Task: estimate the r²SCAN+rVV10//rev-vdW-DF2 result for SiH4* → SiH3* + H* on Mo(110) already carrying 6.2 × 10¹⁴ Br adatoms/cm² (lateral cell area: 1.12 nm²) (remark: the same calculation in rev-vdW-DF2 missed its lab check on clean surfaces' barriers; an adsorbed state may be short-lived).
Answer: transition-state energy relative to the separately adsorbed products 0.91 eV